When NiPdSi (space group #129) is calculated with DFT-PBEsol, the incompressibility is 208 GPa.
We ran DFT-HSE06 on TlVN2 (space group Fd-3m) and found that its frequency of the lowest Γ-point optical mode (negative values denote imaginary frequencies) is -106.6 cm-1.